According to r²SCAN, an O atom (bonded to 1 In, 1 Ga and 2 Zn; 3.50 Å from the defect) at an O vacancy (charge 0; the missing O was bonded to 1 Ga and 3 Zn; nearest metals Ga at 1.5 Å, Zn at 1.5 Å, Zn at 2.6 Å, Zn at 2.7 Å and Ga at 3.6 Å) in amorphous InGaZnO<sub>4</sub> (a-InGaZnO<sub>4</sub>) (remark: such values missed their lab check; a learned potential made the glass) has a quadrupole coupling C_Q of ¹⁷O of -1.80 MHz and a field-gradient asymmetry η of 0.47.